DFT results

Task: estimate the r2SCAN meta-GGA result for monoclinic In3Al2BAs6 (Cm, no. 8).
Answer: ΔHf -0.27 eV atom⁻¹

Task: estimate the PET-OMat-S (machine-learned potential) result for VHf2Se6 (P-31m) (remark: doubtful: it includes the strain energy of another functional's geometry).
Answer: ΔHf -1.07 eV atom⁻¹

Task: estimate the rev-vdW-DF2 result for AlGeS3 (P-31m).
Answer: ΔHf -0.77 eV atom⁻¹

Q: What does MACE-MPA-0 (machine-learned potential) give for monoclinic La2In2Zn2TeSe5 (Pm, no. 6)?
A: The ΔHf is -1.05 eV atom⁻¹.

Task: estimate the r2SCAN meta-GGA result for MnNiS4 (Imma) (remark: not the ground state).
Answer: ΔHf -0.55 eV atom⁻¹

Q: What does DFT (PBEsol) give for FeCo4 (P-3m1)?
A: The ΔHf is 0.04 eV atom⁻¹.

Task: estimate the HSE06 hybrid DFT result for tetragonal MgSc2Sn2 (P4/mbm, no. 127) (remark: doubtful: it includes the strain energy of another functional's geometry).
Answer: ΔHf -0.56 eV atom⁻¹

Q: What does HSE06 hybrid DFT give for cubic Ti6Rh7Al16 (Fm-3m, no. 225) (remark: doubtful: it includes the strain energy of another functional's geometry)?
A: The ΔHf is -0.89 eV atom⁻¹.

Task: estimate the DFT (PBEsol) result for monoclinic ordered AlP0.6As0.4 (Cm, no. 8).
Answer: ΔHf -0.52 eV atom⁻¹

Q: What does r2SCAN meta-GGA give for Ta8Sn (I4/mmm)?
A: The ΔHf is -0.01 eV atom⁻¹.

Task: estimate the PBEsol+D3(BJ) result for monoclinic ordered Bi2S0.5Se2.5 (Cm, no. 8) (remark: doubtful: it includes the strain energy of another functional's geometry).
Answer: ΔHf -0.40 eV atom⁻¹

Task: estimate the DFT (PBEsol) result for Ni2SnO4 (Fd-3m).
Answer: ΔHf -1.06 eV atom⁻¹

Task: estimate the DFT-LDA result for monoclinic LiScI4 (C2/m, no. 12) (remark: doubtful: it includes the strain energy of another functional's geometry).
Answer: ΔHf -1.58 eV atom⁻¹

Q: What does DFT-LDA give for In2PSb (Cm) (remark: doubtful: it includes the strain energy of another functional's geometry)?
A: The ΔHf is -0.12 eV atom⁻¹.

Q: What does r²SCAN+rVV10 give for cubic Pb3SnO (Pm-3m, no. 221) (remark: doubtful: it includes the strain energy of another functional's geometry)?
A: The ΔHf is -0.35 eV atom⁻¹.

Task: estimate the SCAN result for monoclinic Ca3SnPb2Hg3O6Cl6 (Cm, no. 8) (remark: doubtful: it includes the strain energy of another functional's geometry).
Answer: ΔHf -1.72 eV atom⁻¹

Q: What does PET-MAD-S 1.6+D3(BJ) (machine-learned potential) give for triclinic AgBSe2 (P-1, no. 2)?
A: The ΔHf is -0.07 eV atom⁻¹.

Task: estimate the DFT (PBEsol) result for monoclinic HfZr3Ir4Sn4 (Pm, no. 6).
Answer: ΔHf -0.62 eV atom⁻¹

Q: What does r2SCAN meta-GGA give for orthorhombic NbV2C (Cmcm, no. 63)?
A: The ΔHf is -0.45 eV atom⁻¹.

Task: estimate the BEEF-vdW result for La2MoO6 (I41/acd) (remark: doubtful: it includes the strain energy of another functional's geometry).
Answer: ΔHf -3.04 eV atom⁻¹

Task: estimate the r2SCAN meta-GGA result for monoclinic Hf5Zr3Pt2Cu2 (Cm, no. 8).
Answer: ΔHf -0.48 eV atom⁻¹

Q: What does r²SCAN-L give for tetragonal Ni4Cu5 (I4/mmm, no. 139) (remark: doubtful: it includes the strain energy of another functional's geometry)?
A: The ΔHf is 0.03 eV atom⁻¹.

Q: What does r2SCAN meta-GGA give for orthorhombic ZrNbTiGe2 (Cmmm, no. 65)?
A: The ΔHf is -0.73 eV atom⁻¹.

Task: estimate the r²SCAN+rVV10 result for tetragonal RuNi4 (I4/m, no. 87).
Answer: ΔHf 0.11 eV atom⁻¹